Calculated properties

ordered AlP0.5As0.5 [P-4m2] was studied in DFT-PBE, where its hole mass (harmonic mean over directions) equals 0.290 m_e, its shear modulus (Hill average) equals 44.46 GPa, its Young's modulus (Hill average) equals 111.1 GPa, its elastic constant C11 equals 141.5 GPa and its elastic constant C12 equals 27.18 GPa. Within PET-OMat-S (machine-learned potential), SbB3N4 [Pmm2] (remark: doubtful: it includes the strain energy of another functional's geometry) is found to have a formation energy of -0.04 eV/atom. Within WC, ordered Ge0.2Si0.8C [R3m] (on the lattice of SnSi4C5) is found to have a hole mass (harmonic mean over directions) of 0.485 m_e. Within DFT-HSE06, Cu2GaScO4 [P-3m1] is found to have a calculated smallest direct gap of 3.653 eV. Within DFT-PBEsol, Ba3SrTa2O9 [P-3m1] (+2% biaxial strain in the (11-20) plane) is found to have a hole mass (harmonic mean over directions) of 1.681 m_e, an energy relative to the unstrained cell of 6.277 meV/atom and a mean in-plane stress, positive in tension of 3.322 GPa. Within PET-OMat-S (machine-learned potential), Cd7Ge [P4/mmm] is found to have a shear modulus (Hill average) of 3.27 GPa, a Young's modulus (Hill average) of 9.57 GPa, an elastic constant C11 of 59.89 GPa, an elastic constant C12 of 28.09 GPa, an elastic constant C13 of 37.57 GPa and an elastic constant C33 of 57.66 GPa. Within DFT (LDA), cubic perovskite potassium magnesium trifluoride is found to have an electron effective mass of 0.51 m_e. Within r2SCAN+rVV10, HfTi3Si8 [Amm2] (-1% biaxial strain in the (100) plane) is found to have a density of states within about 0.4 eV of the Fermi level of 0.243 states/eV per atom. TiSnS4 [P3m1] was studied in PBE+D3(BJ), where its lattice constant a equals 3.529 Å, its lattice constant c equals 11.48 Å, its density equals 3.953 g/cm³ and its mean distance to the nearest neighbour equals 2.497 Å. Within DFT (LDA), CaZn3O4 [Amm2] is found to have a volume of 13.0 Å³/atom. Within DFT-PBE, Li2ZrTeO6 [R3] (-1.6% biaxial strain in the (0001) plane) is found to have an electron effective mass of 0.81 m_e. Within MACE-MPA-0 (machine-learned potential), TiVO4 [Pnc2] is found to have a lowest optical phonon at the zone centre (negative if imaginary) of -145.2 cm⁻¹. ordered W0.5Mo0.5S1.5Te0.5 [Imm2] (-1.5% biaxial strain in the (010) plane) was studied in MACE-MPA-0+D3(BJ) (machine-learned potential), where its volume equals 19.1 Å³/atom. Zr3GeO8 [I-42m] (+1% uniaxial strain along [110]) was studied in DFT-PBE, where its calculated smallest direct gap equals 4.137 eV. W3MoSe8 [Imm2] was studied in DFT-PBE (remark: doubtful), where its electron effective mass equals 0.48 m_e. Within GFN1-xTB (tight binding), TiO2 (titania) [P3221] (-1.6% biaxial strain in the (0001) plane) is found to have a lowest optical phonon at the zone centre (negative if imaginary) of 20.29 cm⁻¹.